Calculated properties

ordered MgS0.25Se0.25Te0.5 (P4/mmm, tetragonal)
functional: SevenNet-l3i5 (machine-learned potential)
shear modulus (Hill average): 27.52 GPa
Young's modulus (Hill average): 69.91 GPa
elastic constant C11: 99.57 GPa
elastic constant C12: 36.22 GPa
elastic constant C13: 33.17 GPa
elastic constant C33: 63.72 GPa